## amorphous InGaZnO4 (cooled at 3 K/ps), Ga atom (bonded to 4 O; 3.60 Å from the defect) at an O vacancy holding one H (charge -1; as H on metal; the missing O was bonded to 1 In and 2 Ga; nearest metals Ga at 1.6 Å, In at 1.6 Å, Ga at 2.2 Å, In at 3.1 Å and Ga at 3.6 Å)
HSE06 on r2SCAN geometries results
remark: such values missed their lab check; a learned potential made the glass; metals trap two of the electrons, and in HSE06 such forms are almost never as stable as charge +1
quadrupole coupling C_Q of ⁷¹Ga: 11.2 MHz